Computed values

Q: What does DFT-r2SCAN give for Sn₆Nb₅Ti₅ (Amm2)?
A: The Ti 3d contribution to N(E_F) in states per eV per Ti atom is 0.96, the Nb 4d contribution to N(E_F) in states per eV per Nb atom is 0.70, the Sn 5s contribution to N(E_F) in states per eV per Sn atom is 0.012 and the Sn 5p contribution to N(E_F) in states per eV per Sn atom is 0.087.

Q: What does DFT-r2SCAN give for CuW₄Ta₅ (P4/mmm)?
A: The Ta 5d contribution to N(E_F) in states per eV per Ta atom is 0.74, the W 5d contribution to N(E_F) in states per eV per W atom is 0.74 and the Cu 3d contribution to N(E_F) in states per eV per Cu atom is 0.34.

Q: What does DFT-r2SCAN give for Ga₂InLa₈ (Immm)?
A: The La 5d contribution to N(E_F) in states per eV per La atom is 0.96, the La 4f contribution to N(E_F) in states per eV per La atom is 0.12, the In 5s contribution to N(E_F) in states per eV per In atom is 0.023, the In 5p contribution to N(E_F) in states per eV per In atom is 0.42, the Ga 4s contribution to N(E_F) in states per eV per Ga atom is 0.030 and the Ga 4p contribution to N(E_F) in states per eV per Ga atom is 0.36.

Task: estimate the DFT-r2SCAN result for In₂Pd₈Ge (Immm).
Answer: Pd 4d contribution to N(E_F) in states per eV per Pd atom 0.24, In 5s contribution to N(E_F) in states per eV per In atom 0.069, In 5p contribution to N(E_F) in states per eV per In atom 0.38, Ge 4s contribution to N(E_F) in states per eV per Ge atom 0.053 and Ge 4p contribution to N(E_F) in states per eV per Ge atom 0.41

Task: estimate the DFT-r2SCAN result for Pd₁₂NbSc₃ (P4/mmm).
Answer: Sc 3d contribution to N(E_F) in states per eV per Sc atom 0.26, Nb 4d contribution to N(E_F) in states per eV per Nb atom 0.43 and Pd 4d contribution to N(E_F) in states per eV per Pd atom 0.13

Q: What does DFT-r2SCAN give for Zn₃CuNi₆ (P2₁/m)?
A: The Ni 3d contribution to N(E_F) in states per eV per Ni atom is 0.83, the Cu 3d contribution to N(E_F) in states per eV per Cu atom is 0.18 and the Zn 3d contribution to N(E_F) in states per eV per Zn atom is 0.010.

Task: estimate the r2SCAN+rVV10 result for PtBa₈N₂ (C2/c).
Answer: Ba 5d contribution to N(E_F) in states per eV per Ba atom 0.46, Pt 5d contribution to N(E_F) in states per eV per Pt atom 0.036 and N 2p contribution to N(E_F) in states per eV per N atom 0.11

Q: What does DFT-r2SCAN give for Zn₂Cu₅Ce₂ (R3̄m)?
A: The Ce 5d contribution to N(E_F) in states per eV per Ce atom is 1.11, the Ce 4f contribution to N(E_F) in states per eV per Ce atom is 1.20, the Cu 3d contribution to N(E_F) in states per eV per Cu atom is 0.12 and the Zn 3d contribution to N(E_F) in states per eV per Zn atom is 0.013.